When HCl adsorbed on hydroxylated MgO(111), with 13.1 bridging OH per nm² (non-dissociative adsorption, θ = 1.09 nm⁻²) is calculated with r²SCAN+rVV10 (remark: at best metastable, as a reacted form is lower in r2SCAN+rVV10), the shortest nonbonded distance from adsorbate Cl to surface H is 2.67 Å and the largest change in Cl-H bond length on adsorption is 0.003 Å.

We ran r²SCAN+rVV10 on SiMeCl3 adsorbed on β-Si3N4(0001) with 6.0 NH2 and 6.0 NH per nm² (non-dissociative adsorption, θ = 0.67 nm⁻²) and found that its shortest nonbonded distance from adsorbate Cl to surface H is 2.67 Å, its largest change in Si-Cl bond length on adsorption is 0.015 Å, its largest change in Si-C bond length on adsorption is -0.005 Å and its largest change in C-H bond length on adsorption is 0.001 Å.